| Compound | Symmetry | Case | Theory | Remark | Result |
|---|---|---|---|---|---|
| Co5Cr | P4/mmm | - | optB88-vdW | - | electronic density of states near the Fermi level (within about 0.2 eV) 1.391 states/eV per atom; DOS spin polarization near EF -28.83 %; maximum spin magnetic moment on a single atom 1.513 μ_B |
| Fe5Ta4Ge | P4/mmm | - | TPSS | - | electronic density of states near the Fermi level (within about 0.2 eV) 0.683 states/eV per atom; DOS spin polarization near EF 60.56 %; maximum spin magnetic moment on a single atom 1.251 μ_B |
| Co2B3 | P63/mmc | - | HISS | - | electronic density of states near the Fermi level (within about 0.2 eV) 0.328 states/eV per atom; elastic stiffness coefficient c11 258.0 GPa; elastic stiffness coefficient c12 370.1 GPa; elastic stiffness coefficient c13 230.7 GPa; elastic stiffness coefficient c33 699.6 GPa; elastic stiffness coefficient c44 220.0 GPa |
| Sn4CSi3 | Amm2 | biaxially strained by +0.5% in the (001) plane | PBEsol | - | electronic density of states near the Fermi level (within about 0.2 eV) 0.116 states/eV per atom; strain energy 0.373 meV atom⁻¹; mean in-plane stress σ∥ (positive = tensile) 0.501 GPa |
| delta′-niobium(III) nitride | P63/mmc | uniaxial strain ε = -1.5% along [11-20] | rev-vdW-DF2 | - | electronic density of states near the Fermi level (within about 0.2 eV) 0.198 states/eV per atom; mean carrier speed at the Fermi energy 4.389 10⁵ m/s |
| AlGa2Fe6 | C2/m | - | PBEsol | - | electronic density of states near the Fermi level (within about 0.2 eV) 0.647 states/eV per atom; DOS spin polarization near EF -34.34 %; maximum spin magnetic moment on a single atom 2.302 μ_B |
| Zn4Ag3CuLi | Imm2 | biaxially strained by +1% in the (010) plane | HISS | - | electronic density of states near the Fermi level (within about 0.2 eV) 0.216 states/eV per atom; strain energy 1.521 meV atom⁻¹; mean in-plane stress σ∥ (positive = tensile) 1.664 GPa |
| C49 zirconium disilicide | - | - | LDA | doubtful: the k-mesh, or the interpolation on it, may be too coarse | electronic density of states near the Fermi level (within about 0.2 eV) 0.262 states/eV per atom |
| Ta2Se3 | P21/m | uniaxial strain ε = +1.5% along [100] | PBEsol | - | electronic density of states near the Fermi level (within about 0.2 eV) 0.369 states/eV per atom; strain energy 1.486 meV atom⁻¹; σ_uniaxial (tensile > 0) 1.648 GPa |
| Al5CoIr4 | P4/mmm | - | r2SCAN | - | electronic density of states near the Fermi level (within about 0.2 eV) 0.182 states/eV per atom; DOS spin polarization near EF 39.97 %; maximum spin magnetic moment on a single atom 0.793 μ_B |
| Ni3Pd2GeSi3 | Amm2 | [010], [100] shear strain component = +1.2% | TASK | doubtful | electronic density of states near the Fermi level (within about 0.2 eV) 0.304 states/eV per atom |
| Pd3Rh | Pmmm | - | PBEsol+SOC | doubtful | electronic density of states near the Fermi level (within about 0.2 eV) 1.868 states/eV per atom; maximum spin magnetic moment on a single atom 0.360 μ_B |